Calculated properties

Crystal & Case & Theory & Remark & Result \\
\hline
otherwise H-passivated (110) surface of Si & band of the Si-H stretch of SiH bonded to three Si (the higher in wavenumber of 2 such; one mode per cell) at the reacting site after the step H2O(g) → OH* + H* (at two bonded surface atoms (bare Si and bare Si)), 1.3 nm² surface cell & r2SCAN+rVV10 & not checked against measurements; the product may have lower forms & infrared intensity (per cell, field normal to the surface) 9.9 km/mol \\
m-HfO$_{2}$($\bar{1}$11) surface without adsorbates & band of the symmetric N-C stretch of CH3 bonded to N (the lower in wavenumber of 2 such; one mode per cell) at the reacting site after the step SiMe2(NMe2)2 → SiMe2(NMe2)* + NMe2*, 1.3 nm² surface cell & DFT-PBEsol & not checked against measurements; the product may have lower forms; rough, from few k-points & infrared intensity (per cell, summed over both in-plane directions) 120 km/mol \\
bare Ru(0001) & band of the C-H stretch of CH bonded to two C and Ru (4 modes per cell) at the reacting site after the step C5H5* → C5H4* + H* (earlier: Cp is adsorbed alone), 1.0 nm² cell & rev-vdW-DF2 & not checked against measurements; the product may have lower forms & infrared intensity (per cell, field normal to the surface) 0.2 km/mol \\
amorphous Si3N4 with 4.3 NH2 and 4.3 NH per nm² & band of the bend of NH bonded to two Si (mixed with the antisymmetric Si-N stretch of NH bonded to two Si; the 2nd highest in wavenumber of 3 such; 3 modes per cell), 1.2 nm² cell & DFT-PBEsol & not checked against measurements; one small patch, and a learned potential made the glass; rough, from few k-points & infrared intensity (per cell, summed over both in-plane directions) 1300 km/mol \\
α-cristobalite SiO2(101) with 4.9 single silanols per nm² & band of the antisymmetric C-H stretch of CH3 bonded to In (4 modes per cell) at the reacting site after the step Hf-O-H* + InMe3 → Hf-O-InMe2* + CH4 (earlier: HfCl4 binds at O-H and loses Cl as HCl, then H2O replaces the grafted group's Cl with OH, releasing HCl (three times)), 1.6 nm² cell & DFT-PBEsol & not checked against measurements; noisy force constants; the product may have lower forms & infrared intensity (per cell, field normal to the surface) 4.9 km/mol \\
amorphous InGaZnO$_{4}$ with a surface OH density of 6.9 nm⁻² & band of the bend of OH bonded to Ga and In (the 2nd highest in wavenumber of 4 such; one mode per cell) at the reacting site before the step O-H* + O-WF5* → (O)2WF4* + HF (earlier: WF6 binds at O-H and loses F as HF), 1.2 nm² surface cell & DFT-PBEsol & not checked against measurements; one small patch, and a learned potential made the glass & infrared intensity (per cell, field normal to the surface) 1.5 km/mol \\
Ir(111) + 1/4 ML O (fcc hollows, 2×2) & band of the antisymmetric C-H stretch of CH2 bonded to C and Ir (one mode per cell) at the reacting site after the step Ru(EtCp)2 → C14H17Ru* + H* (Ru(EtCp)2 dissociates at a C-H bond of an ethyl's CH3), 1.0 nm² surface cell & r2SCAN+rVV10 & not checked against measurements; the product may have lower forms & infrared intensity (per cell, field normal to the surface) 1.9 km/mol \\
bare α-Al2O3(0001) & band of the symmetric Si-C stretch of CH3 bonded to Si (one mode per cell) at the reacting site after the step SiMe2(NMe2)2 → SiMe2(NMe2)* + NMe2*, 1.4 nm² cell & r2SCAN+rVV10 & not checked against measurements; other bonds also changed, which the equation doesn't show; the product may have lower forms & infrared intensity (per cell, field normal to the surface) 6.4 km/mol \\
bare Mo(110) surface & band of the in-plane vibration of H bonded to three Mo (mixed with the up-and-down vibration of H bonded to three Mo; the 3rd highest in wavenumber of 3 such; 2 modes per cell) at the reacting site after the step SiH3* → SiH2* + H* (earlier: SiH4 dissociates at its bond to H), 1.1 nm² surface cell & DFT-PBEsol & not checked against measurements; the product may have lower forms & infrared intensity (per cell, field normal to the surface) 0.2 km/mol \\
bare InAs(110) & band of the rock of CH3 bonded to Si (the highest in wavenumber of 3 such; 3 modes per cell) at the reacting site after the step SiMe3(NMe2) → SiMe3* + NMe2*, 1.6 nm² cell & r2SCAN+rVV10 & not checked against measurements; the product may have lower forms & infrared intensity (per cell, field normal to the surface) 50 km/mol \\
clean, 2×1-reconstructed (001) face of germanium & band of the Ge-H stretch of GeH bonded to three Ge (one mode per cell) at the reacting site after the step SiH3CH3(g) → SiH2CH3* + H* (at the two atoms of one dimer (bare Ge and bare Ge)), 2.6 nm² surface cell & DFT-PBEsol & not checked against measurements; the product may have lower forms & infrared intensity (per cell, field normal to the surface) 19 km/mol \\